{"compound": "InVTe4", "space_group": "P-6m2", "method": "r²SCAN", "computed E_gap [eV]": 0.00}
{"compound": "Li2TaNbO6", "space_group": "R-3", "system": "at 12 GPa", "method": "GLLB-SC", "conduction-band effective mass [m_0]": 0.87}